DFT results

Task: estimate the r²SCAN+rVV10 result for Mo-alloyed Ta(110), with a top-layer Mo fraction of 0.25 (remark: the added element's arrangement is assumed).
Answer: d-band center of surface-layer Mo relative to the Fermi level 0.37 eV and d-band center of surface-layer Ta relative to the Fermi level 1.15 eV

Q: What does HSE give for As on Si's site next to interstitial O in alpha-quartz SiO2 in P3221 (in its lowest form at each charge) (remark: the supercell may bias an open shell's anisotropy; not checked against measurements)?
A: The thermodynamic transition level ε(0/-1) relative to the valence band maximum at a hydrostatic volumetric strain of -1.5% is 2.808 eV, the thermodynamic transition level ε(0/-1) relative to the valence band maximum at a hydrostatic volumetric strain of +1.5% is 2.702 eV, the thermodynamic transition level ε(0/-1) relative to the valence band maximum under -2% biaxial strain in the (001) plane is 3.019 eV, the thermodynamic transition level ε(0/-1) relative to the valence band maximum under +2% biaxial strain in the (001) plane is 2.481 eV, the CTL (0/-1) from the valence band edge at -1% strain, [100] uniaxial loading, most favourable orientation is 2.814 eV and the CTL (0/-1) from the valence band edge at +1% strain, [100] uniaxial loading, most favourable orientation is 2.670 eV.

Q: What does HSE give for a Si dangling bond (backed by one Ge, one O and one Si) with added OH near the interface of HfO2/SiO2 on Si0.5Ge0.5(001) strained to Si (0.6 Å into the Si0.5Ge0.5 from interface 1, its upper (001) face against SiO2) (remark: one site in one model)?
A: The net spin magnetic moment in charge state 0 is 0.00 μB.

Task: estimate the r²SCAN result for polar orthorhombic ZrO2 (space group Pca2_1) with 6.25% of the cations replaced by Sc and 6.25% by Ta (all stresses relaxed to zero, one SQS model Zr28Sc2Ta2O64, homogeneous (not domain-wall) switching with polar and spacer layers swapped) (remark: the same calculation in r2SCAN+rVV10 missed its lab check; another path to the same state is lower; real films switch at far lower fields).
Answer: intrinsic coercive field from the maximum slope of the switching path, forward 11.8 MV/cm and intrinsic coercive field for backward switching, from the steepest slope of the energy path 11.3 MV/cm